DFT results

Formula  System  Theory  Remark  Quadrupole coupling C_Q of ¹¹⁵In [MHz]
amorphous InGaZnO4 generated with a cooling rate of 3 K/ps  In atom (bonded to 5 O; 2.27 Å from the defect) at an O vacancy (charge +2; the missing O was bonded to 1 In, 1 Ga and 1 Zn; nearest metals Ga at 2.2 Å, In at 2.3 Å, Zn at 2.3 Å, Zn at 2.7 Å and Zn at 3.2 Å)  HSE06 on r2SCAN geometries  such values missed their lab check, which had only other elements; a learned potential made the glass  250